r2SCAN meta-GGA run on Al2AuRh (space group No. 8) finished: nearest-neighbour bond length d(Rh–Al) = 2.56 Å, nearest-neighbour bond length d(Au–Al) = 2.58 Å
r2SCAN meta-GGA run on Ni4U3Si4 (space group No. 71) finished: nearest-neighbour bond length d(Ni–Si) = 2.26 Å, nearest-neighbour bond length d(U–Ni) = 3.00 Å, nearest-neighbour bond length d(U–Si) = 3.02 Å
r2SCAN meta-GGA run on TiCo4Cu (space group F-43m) finished: Co–Co nearest-neighbor distance = 2.33 Å, nearest-neighbour bond length d(Co–Cu) = 2.74 Å, nearest-neighbour bond length d(Ti–Co) = 2.74 Å
r2SCAN+U+rVV10 run on MnK2RbBr6 (space group No. 14) finished: nearest-neighbour bond length d(Mn–Br) = 2.49 Å, nearest-neighbour bond length d(K–Br) = 3.23 Å, nearest-neighbour bond length d(Rb–Br) = 3.33 Å
r2SCAN meta-GGA run on Mn5MoV6 (space group No. 71) finished: nearest-neighbour bond length d(V–Mn) = 2.55 Å, nearest-neighbour bond length d(V–Mo) = 2.60 Å
r2SCAN+U run on MoK2F5 (space group No. 15) finished: nearest-neighbour bond length d(Mo–F) = 2.05 Å, nearest-neighbour bond length d(K–F) = 2.58 Å
r2SCAN meta-GGA run on AcGa3B4O12 (space group No. 155) finished: nearest-neighbour bond length d(B–O) = 1.36 Å, nearest-neighbour bond length d(Ga–O) = 1.91 Å, nearest-neighbour bond length d(Ac–O) = 2.48 Å
r2SCAN meta-GGA run on PuBa2PoO6 (space group No. 12) finished: nearest-neighbour bond length d(Pu–O) = 2.22 Å, nearest-neighbour bond length d(Po–O) = 2.24 Å, nearest-neighbour bond length d(Ba–O) = 2.70 Å
r2SCAN+rVV10 run on TbTl2KCl6 (space group No. 14) finished: nearest-neighbour bond length d(Tb–Cl) = 2.65 Å, nearest-neighbour bond length d(K–Cl) = 3.02 Å, nearest-neighbour bond length d(Tl–Cl) = 3.09 Å
r2SCAN+rVV10 run on C8H4IMnO3 (space group No. 19) finished: nearest-neighbour bond length d(H–C) = 1.08 Å, nearest-neighbour bond length d(C–O) = 1.15 Å, C–C nearest-neighbor distance = 1.42 Å, nearest-neighbour bond length d(Mn–C) = 1.76 Å, nearest-neighbour bond length d(C–I) = 2.08 Å
r2SCAN+rVV10 run on YBiO2Br2 (space group P4mm) finished: nearest-neighbour bond length d(Y–O) = 2.25 Å, nearest-neighbour bond length d(Bi–O) = 2.30 Å, nearest-neighbour bond length d(Y–Br) = 3.15 Å, nearest-neighbour bond length d(Bi–Br) = 3.19 Å
r2SCAN meta-GGA run on Al2W (space group No. 63) finished: Al–Al nearest-neighbor distance = 2.61 Å, nearest-neighbour bond length d(W–Al) = 2.63 Å